A 2D form of Al6TeSe3S2 was studied in DFT-LDA (remark: doubtful), where its ionization potential (IP) equals 6.1 eV.
Within DFT (PBE), Zn3SSeTe [P3m1] is found to have a calculated largest spacing between adjacent energy levels near the Fermi level of 0.303 eV and a calculated HOMO-LUMO gap of 0.303 eV.
The (111) facet of L12 LaPd3 (12.2 Å slab) was studied in DFT-LDA, where its WF equals 4.0 eV.
Within DFT (PBEsol), the (110) facet of RbNaTiF6 [F-43m] (9.0 Å slab) is found to have an ionization potential (IP) of 8.3 eV.
Within MACE-MPA-0 (machine-learned potential), CsKSnCl6 [F-43m] is found to have a K0 of 7 GPa.
A sheet of Sb4SSeTe4 was studied in DFT (PBEsol), where its a equals 4.133 Å, its cell parameter along the b axis equals 7.155 Å and its thickness between the outermost atoms equals 7.259 Å.
Within r2SCAN meta-GGA, a neutral Si-on-Ge antisite (site 5 of 7) in Ge7Si [P3m1] (32-atom cell, Ge-rich) (remark: doubtful: it includes the strain energy of another functional's geometry) is found to have a formation energy of -0.2 eV.
Within PBEsol0, an aluminum atom occupying a silicon lattice site (Al_Si) (site 1 of 2) in 4H-silicon carbide [P63mc] ((0001)-oriented, in-plane biaxial strain of +1%, 1 of 16 sites doped) is found to have a calculated largest spacing between adjacent energy levels near the Fermi level of 2.782 eV and a calculated HOMO-LUMO gap of 0.000 eV. In the lab, undoped SiC (4H, P63mc) shows a band gap of 3.26 eV (below 5 K).
Within r2SCAN meta-GGA, the neutral nitrogen vacancy (V_N) (site 4 of 5) in Zr2TaNb5N5 [Pmm2] (cell size N_atoms = 26) is found to have a mean radial displacement of the defect's first coordination shell (positive outward) of 0.004 Å and a maximum host-atom displacement of 0.081 Å.
An aluminum atom occupying a cadmium lattice site (Al_Cd) (site 2 of 4) in ordered CdSe0.25Te0.75 [Pm] (site fraction 1/16) was studied in r2SCAN meta-GGA, where its a equals 7.438 Å, its cell parameter along the b axis equals 4.574 Å, its c equals 7.887 Å, its average distance from the dopant site to its 4 nearest neighbors equals 2.581 Å and its per-atom volume change ΔV/V0 equals -0.142 %.
A 2D form of In2Ga4SeS5 [Cm] (2 ML) was studied in PBE0@PBE, where its calculated band gap Eg equals 3.0 eV.
Within DFT (PBEsol), the (010) facet of RuAs4 [P21/c] (7.6 Å slab) (remark: doubtful: it includes the strain energy of another functional's geometry) is found to have a surface energy γ of 1.4 J/m2.